DFT results

3C-SiC, Sr_Si center
functional: DD-RSH-CAM
remark: a charge may not be stable
minimum stable charge state: -2 e

monoclinic HfO2 [P21/c], interstitial Ru
functional: r²SCAN with HSE06 band edges
remark: a lower state may be missing
minimum stable charge state: -2 e

monoclinic ZrO2, Ir_Zr center
functional: DD-RSH-CAM
remark: a further charge may be stable
minimum stable charge state: -3 e